| crystal | system | theory | remark | transition level above valence band of amorphous InGaZnO4 (+4/+2) [eV] |
|---|---|---|---|---|
| V_O + 2 H near the a-SiO2/a-InGaZnO4 interface | 0.3 Å from interface 1 on the amorphous SiO2 side | HSE06 | one site in one model; the passivant doesn't stay bonded at the defect; its depth differs with its charge; this method missed its lab check | 1.56 |